[transition-state theory on optB88-vdW//r2SCAN+rVV10] bare Mo(110), reaction MoOCl4 → MoCl4* + O* at a full inhibitor layer of butylphosphonic acid (bound by BuPO3H2 → PC4H10O3* + ½ H2; 5.9 per nm²), 1.54 nm² cell, gas at 10 Pa (remark: not checked against measurements; each molecule is taken to wait as the bound ion; from a constrained structure, not a true saddle; its electronic state is in doubt; other bonds change too; the adsorbed precursor is ionized, so this holds only at about one per cell; the inhibitors move aside, over an unknown barrier; the top may be a constrained point on the way into the layer; with estimated vibrations): log10(k/s⁻¹) from the adsorbed state at 400 °C = -54.6
[RPBE//rev-vdW-DF2] the reaction CH3C(C)CHC(CH3)CO* → CH3C(C)CHCCH3* + CO* on Ru(0001): E_TS − E_IS, with the adsorbed reactant as initial state = 0.90 eV
[ωB97M-V//ωB97X-D3(BJ)] S atom loss from gas-phase RuS2⁻ to give RuS⁻ (remark: not checked against measurements; unsure, as CCSD(T) disagrees; a ground state's spin is unsure): dissociation energy (T = 0 K) = 4.45 eV
[ωB97M-V//ωB97X-D3(BJ)] gaseous CuHCl, name: chlorohydridocopper (remark: not checked against measurements; the double hybrid and the other functionals disagree): vertical first electron affinity = 3.42 eV, adiabatic electron affinity = 3.42 eV, vertical electron detachment energy of the anion = 3.48 eV
[r2SCAN] amorphous InGaZnO4 (cooled at 3 K/ps), Zn atom (with a share of the trapped electrons; neighbours O at 1.89 and 1.95 Å; nearest metal Ga at 2.34 Å; 2.74 Å from the defect) at interstitial H (charge -1; as a hydroxyl; nearest metals Ga at 2.4 Å, Zn at 2.5 Å, Ga at 2.5 Å, Zn at 2.7 Å and Zn at 2.8 Å) (remark: not checked against measurements; a learned potential made the glass; it may ionize in a larger cell; metals trap two of the electrons, and in HSE06 such forms are almost never as stable as charge +1; includes a lasting rearrangement of the glass; without the cell's charged background, about 0.2 eV higher per unit of positive charge; with the core hole its sign may differ): initial-state zinc 1s core-electron binding energy minus its mean value in the film without defects = 0.64 eV, change in the atom's initial-state Zn 1s binding energy on introducing the defect = 0.33 eV
[r2SCAN] Pb atom dissolved interstitially in amorphous Al2O3, q = +4, average of the lowest-energy sites of the cells (remark: this method missed its lab check; a learned potential made the glass): distance between Pb and the closest atom = 2.08 angstrom
[ωB97M-V/SMD//B3LYP-D4 with 12 explicit outer waters] Cr(C2H3O2)(H2O)5²⁺ (aq), octahedral, quartet, ligand bound by 1 carboxyl O; ligand, in any protonation state: acetate: combined IAO charge of all outer-sphere H2O molecules = 0.74 e
[r2SCAN + a Boltzmann size-effect model] CaCu5-type SrCu5 [P6/mmm], (10-11) top surface, current in that plane and perpendicular to [-12-10], single crystal with fully diffuse surfaces (remark: not checked against measurements; its bulk resistivity comes from a calculation that missed its lab check): electrical resistivity at T = 295 K for a square cross-section interconnect line with 5 nm width = 38.5 μΩ-cm, electrical resistivity at T = 295 K for a square cross-section interconnect line with 10 nm width = 24.4 μΩ-cm, electrical resistivity at T = 295 K for a square cross-section interconnect line with 20 nm width = 17.3 μΩ-cm